Calculated properties

1. interface of AlSb with InP1−xSbx (x = 0.4375) grown on AlSb(110): HSE06+SOC conduction band lineup (second layer measured from the first layer) -1.039 eV, valence band lineup (first layer measured from the second layer) -0.010 eV, calculated band gap Eg of the first layer 1.543 eV, calculated band gap Eg of the second layer 0.495 eV
2. interface of InAs with GaAs1−xSbx (x = 0.875) grown on InAs(001): HSE06+SOC conduction band lineup (second layer measured from the first layer) 0.730 eV, valence band lineup (first layer measured from the second layer) -0.542 eV, calculated band gap Eg of the first layer 0.300 eV, calculated band gap Eg of the second layer 0.487 eV
3. Ge/Si0.3125Ge0.6875 on Si0.25Ge0.75(001): HSE06+SOC conduction band lineup (second layer measured from the first layer) -0.102 eV, valence band lineup (first layer measured from the second layer) 0.299 eV, calculated band gap Eg of the first layer 0.704 eV, calculated band gap Eg of the second layer 0.902 eV
4. interface of KTaO3 with Sr0.5Pb0.5Hf0.5Ge0.5O3 grown on SrTiO3(001): a dielectric-dependent hybrid+SOC (remark: this method failed a lab check: barrier for electrons) conduction band lineup (second layer measured from the first layer) 1.332 eV
5. interface of PbHfO3 with Ba0.5Pb0.5Sn0.5Ti0.5O3 grown on PbHfO3(001): a dielectric-dependent hybrid+SOC (remark: this method failed a lab check: barrier for electrons) conduction band lineup (second layer measured from the first layer) -0.093 eV
6. interface of GaSb with In0.125Ga0.875P0.125Sb0.875 grown on AlAs0.125Sb0.875(001): HSE06+SOC conduction band lineup (second layer measured from the first layer) -0.148 eV, valence band lineup (first layer measured from the second layer) 0.027 eV, calculated band gap Eg of the first layer 0.598 eV, calculated band gap Eg of the second layer 0.477 eV
7. interface of KTaO3 with KTaxSb1−xO3 (x = 0.25) grown on KTaO3(001): a dielectric-dependent hybrid+SOC (remark: this method failed a lab check: barrier for electrons) conduction band lineup (second layer measured from the first layer) -1.026 eV
8. interface of Zn0.375Cd0.625S0.25Se0.75 with Cd0.125Mg0.875S0.5Se0.5 grown on InP(001): HSE06+SOC conduction band lineup (second layer measured from the first layer) 0.883 eV, valence band lineup (first layer measured from the second layer) 0.781 eV, calculated band gap Eg of the first layer 1.765 eV, calculated band gap Eg of the second layer 3.429 eV
9. CaTi0.75Ge0.25O3/SrSn0.5Ti0.5O3 on SrTiO3(001): a dielectric-dependent hybrid+SOC (remark: this method failed a lab check: barrier for electrons) conduction band lineup (second layer measured from the first layer) 0.922 eV
10. interface of In0.625Al0.125Ga0.25As with InxGa1−xP (x = 0.875) grown on InP(001): HSE06+SOC conduction band lineup (second layer measured from the first layer) 0.253 eV, valence band lineup (first layer measured from the second layer) 0.363 eV, calculated band gap Eg of the first layer 0.730 eV, calculated band gap Eg of the second layer 1.345 eV
11. interface of InxGa1−xAs (x = 0.3125) with In0.5Al0.1875Ga0.3125As grown on InP(001): HSE06+SOC conduction band lineup (second layer measured from the first layer) 0.172 eV, valence band lineup (first layer measured from the second layer) 0.170 eV, calculated band gap Eg of the first layer 0.589 eV, calculated band gap Eg of the second layer 0.931 eV
12. interface of Si1−xGex (x = 0.25) with Si1−xGex (x = 0.125) grown on Si(001): HSE06+SOC conduction band lineup (second layer measured from the first layer) -0.045 eV, valence band lineup (first layer measured from the second layer) 0.131 eV, calculated band gap Eg of the first layer 0.935 eV, calculated band gap Eg of the second layer 1.022 eV